r2SCAN+rVV10, without spin-orbit coupling, averaged at 300 K, over all directions run on PbSn₃O₈ [No. 71] finished: mean hole mass = 1.65 mₑ
r2SCAN, averaged at 300 K, over all directions run on Ca₃Be₃Te₂O₁₂ [No. 230] finished: mean hole mass = 3.40 mₑ
r2SCAN+rVV10, averaged at 300 K run on gallium mononitride [No. 129] finished: mean hole mass = 1.18 mₑ [observed: GaN (wurtzite, P63mc): hole mass = 0.8 m_e]
r2SCAN, without spin-orbit coupling, averaged at 300 K run on Dy2Sn2O7 [Fd-3m] finished: mean hole mass = 1.85 mₑ
r2SCAN, averaged at 300 K, over all directions run on tetragonal Sr₂MgTeO₆ finished: mean hole mass = 1.90 mₑ
r2SCAN, averaged at 300 K, over all directions run on BaCa₂Cd₆P₆ [No. 162] finished: mean hole mass = 0.42 mₑ
r2SCAN+rVV10, averaged at 300 K run on silver monobromide [No. 129] finished: mean hole mass = 1.39 mₑ [observed: AgBr (Fm-3m): hole mass = 0.79 m_e (single crystal, polaron mass; one of two values from band anisotropy, cyclotron resonance)]
r2SCAN, averaged at 300 K, over all directions run on YCl3 [R-3c] finished: mean hole mass = 4.09 mₑ